Calculated properties

1. interstitial B at the Σ9 (221)[1-10] symmetric tilt grain boundary in CsCl-type RuAl, 1.25 solute atoms per nm²: r2SCAN (remark: not checked against measurements) E_seg at the most stable site vs. the same site type in bulk RuAl (negative if bound) -1.78 eV